Q: What does PBEsol on HSE06 geometries give for a Ge substitutional paired with a S substitutional in diamond cubic Si (charge +1, spin 1/2, about C3v symmetry, nucleus: Ge with 3 Si at 2.36 Å, part of the defect and with the most spin) (remark: the isotropic part lacks core polarization)?
A: The ⁷³Ge isotropic HF parameter a is -19.2 MHz and the anisotropic ⁷³Ge hyperfine coupling constant b (A∥ = a + 2b) is -11.9 MHz.

Q: What does r2SCAN+rVV10 give for I-covered W(110) at a coverage of 4.7 I atoms/nm², starting from the clean surface (cell area 0.85 nm²) (remark: from a provisional projection)?
A: The pre-modification mean ICOHP of the W-W back bonds that survive, at surface W that becomes bonded to 1 added I is -2.60 eV and the mean ICOHP of remaining tungsten–tungsten back bonds after the modification at surface W attached to 1 added I is -2.53 eV.